gallium aluminum antimonide (Ga4AlSb5) [#119] by GGA-PBEsol (remark: doubtful: it includes the strain energy of another functional's geometry) => E_f -0.11 eV/atom
TaGeC2 [P63mc], on the lattice of TaSiC2 by DFT-LDA => lowest ω_opt(Γ) (< 0 if imaginary) 41.61 cm⁻¹
hafnium platinum nickel silicide (HfPtNi2Si4) [#6] by SevenNet-l3i5 (machine-learned potential) (remark: doubtful: it relaxed to a cell whose proportions differ from the given one's by over 8%) => E_f -0.54 eV/atom
Cd3ZnTe2Se2 [Cmm2], +0.75% uniaxial strain along [010] by DFT-LDA => V/N 28.6 Å^3/atom
yttrium scandium indium nitride (YSc6InN8) [#25] by MACE-MPA-0 (machine-learned potential) => E_f -1.62 eV/atom
LuYOsZn [F-43m] by GGA-PBEsol (remark: doubtful) => E_f -0.31 eV/atom
titanium tin sulfide (TiSnS4) [#164], biaxial ε∥ = +2.4%, (0001) plane by DFT-LDA => lowest ω_opt(Γ) (< 0 if imaginary) -29.03 cm⁻¹
ZrTa6C7 [R-3m], -0.75% biaxial strain in the (0001) plane by GGA-PBEsol => cell parameter a 3.136 Å, unit-cell edge length c 54.50 Å, crystal density 13.53 g/cc, average nearest-neighbor distance ⟨dNN⟩ 2.219 Å, min. C–1NN distance 2.205 Å, d_max from C to its first coordination shell 2.296 Å
indium aluminum nitride (InAl5N6) [#8] by r2SCAN meta-GGA => cell parameter a 11.63 Å, unit-cell parameter b 3.166 Å, unit-cell edge length c 7.533 Å, crystal density 4.134 g/cc, average nearest-neighbor distance ⟨dNN⟩ 1.904 Å, lattice angle β of the conventional cell 104.8 deg
magnesium zinc telluride (MgZn2Te3) [#8], +2% uniaxial strain parallel to [100] by PBEsol0 => computed bandgap 2.69 eV
K2O (potassium monoxide) [#225] by DFT-LDA => static dielectric constant κ 7.9; vs experimental value: static permittivity = 16 (at 450 MHz)
trigonal elemental selenium [#152] by DFT-LDA (remark: doubtful: it relaxed to a cell whose proportions differ from the given one's by over 8%) => computed bandgap 0.26 eV; vs experimental value: band gap = 1.8 eV (0 K)
SiGe [#8], -1.2% uniaxial strain parallel to [010] by GGA-PBEsol (remark: doubtful: the gap is so narrow that the bands may be inverted) => directionally averaged hole effective mass (harmonic mean) 0.146 m_0
ReSn2S3Se3 [#156] by rev-vdW-DF2 => E_f -0.27 eV/atom
copper gallium aluminum oxide (Cu2GaAlO4) [#7] by GGA-PBEsol => V/N 11.3 Å^3/atom
hafnium indium nitride (Hf3InN4) [#221] by DFT-LDA (remark: doubtful: it includes the strain energy of another functional's geometry) => E_f -1.70 eV/atom
lithium vanadium selenide (Li2VSe2) [#115], 33% unlike-species pairs, P-4m2 ordering by GGA-PBEsol => cell parameter a 4.083 Å, unit-cell edge length c 5.881 Å, crystal density 3.772 g/cc, average nearest-neighbor distance ⟨dNN⟩ 2.511 Å
GaAlAsSb [#25] by GGA-PBE => V/N 27.0 Å^3/atom
KFe2As2 [I4/mmm] by SevenNet-0 (machine-learned potential) => V/N 19.9 Å^3/atom
hcp elemental iron [#194] by PET-OMat-S (machine-learned potential) => bulk modulus K 206 GPa; vs experimental value: Fe (Im-3m): bulk modulus = 170 GPa (isothermal)
palladium iron nickel oxide (Pd2FeNiO4) [#12] by GGA-PBE => average of the 6 shortest interatomic distances from the Fe site 1.925 Å
Cd3MgSe3Te [#156], +1% uniaxial strain parallel to [11-20] by GLLB-SC => electron effective mass m* 0.13 m_0
Na2Te [P63/mmc], at 0.5 GPa by GGA-PBE => computed bandgap 0.99 eV
CSi3 [Imm2] by GGA-PBEsol => mean density of states in a window of roughly ±0.2 eV centred on EF 0.160 states/eV per atom
iron nickel boride (Fe3Ni20B6) [#225] by GGA-PBE => V/N 9.8 Å^3/atom
yttrium aluminum oxide (YAl3O6) [#146] by SevenNet-0 (machine-learned potential) => E_f -3.10 eV/atom
YCrO3 (yttrium orthochromite) [#62] by PBE0 (remark: not the ground state) => maximum local spin moment 2.454 μ_B; vs experimental value: ordered moment = 3 μB (orthorhombic perovskite, for Cr, neutron diffraction)
rhombohedral double perovskite Ba2LaIrO6 by GGA-PBE => cell parameter a 6.130 Å, unit-cell edge length c 14.78 Å, crystal density 7.270 g/cc, average nearest-neighbor distance ⟨dNN⟩ 2.190 Å
baddeleyite-type TiO2 [P21/c], +3% biaxial strain in the (100) plane by rSCAN => computed bandgap 2.59 eV; vs experimental value: unstrained TiO2 (anatase, I41/amd): band gap = 3.2 eV (bulk value)
TiSi [Cmmm], +2.4% biaxial strain in the (100) plane by GGA-PBEsol (remark: without LO-TO splitting) => highest optical phonon frequency at Γ 343 cm⁻¹
tungsten molybdenum oxide (W3MoO8) [#187] by rVV10 => bulk modulus K 110 GPa
lithium magnesium manganese oxide (LiMg6MnO8) [#123] by PBE+U => net magnetization 0.25 μ_B/atom